First-principles data

According to transition-state theory on rev-vdW-DF2//r2SCAN+rVV10, the reaction OH* + CF3C2H4SH → C3H4F3S* + H2O on amorphous SiO2 with 4.1 OH per nm² (1.45 nm² cell, gas at 10 Pa) (remark: this method missed its lab check on sticking probabilities; an unconfirmed saddle; one patch of a glass that a learned potential made; the slab has a lower form; with estimated vibrations) has a log10 of the net rate per site in s⁻¹ at 150 °C, ignoring competing reactions of -10.5, a log10 of the net rate per site in s⁻¹ at 250 °C, ignoring competing reactions of -8.7, a log10 of the net rate per site in s⁻¹ at 350 °C, ignoring competing reactions of -7.5 and a log10 of the net rate per site in s⁻¹ at 450 °C, ignoring competing reactions of -6.6.

At the transition-state theory on optB88-vdW//r2SCAN+rVV10 level, the reaction PhSH → SPh* + H* (by S-H scission, opening one of the surface's Si-N bonds; PhSH = benzenethiol) on a-Si3N4 with 4.3 NH2/nm² and 4.3 NH/nm² (surface cell area 1.16 nm², p = 10 Pa) (remark: r2SCAN+rVV10 missed its lab check on sticking probabilities; a lower path may exist; its edge-sharing tetrahedra may be unusually reactive; one patch of a glass that a learned potential made; the product can fall back, so it assumes a further step that takes 1 s; the slab has a lower form; with estimated vibrations) shows a log10 of the net rate per site in s⁻¹ at 150 °C, ignoring competing reactions of -5.9, a log10 of the net rate per site in s⁻¹ at 250 °C, ignoring competing reactions of -7.5, a log10 of the net rate per site in s⁻¹ at 350 °C, ignoring competing reactions of -8.5 and a log10 of the net rate per site in s⁻¹ at 450 °C, ignoring competing reactions of -9.3.

According to transition-state theory on rev-vdW-DF2//r2SCAN+rVV10, the reaction AlMe3 → AlMe2* + Me* (AlMe3 = trimethylaluminium) at a full inhibitor layer of butanethiol (bound by BuSH → C4H9S* + ½ H2; 5.7 per nm²), less one molecule per cell, on bare Ru(0001) (1.57 nm² cell, gas at 10 Pa) (remark: not checked against measurements; from a constrained structure, not a true saddle; the product can fall back, so it assumes a further step that takes 1 s; the top may be a constrained point on the way into the layer; with estimated vibrations) has a log10 of the net rate per site in s⁻¹ at 150 °C, ignoring competing reactions of -3.0, a log10 of the net rate per site in s⁻¹ at 250 °C, ignoring competing reactions of -5.2 and a log10 of the net rate per site in s⁻¹ at 350 °C, ignoring competing reactions of -6.6.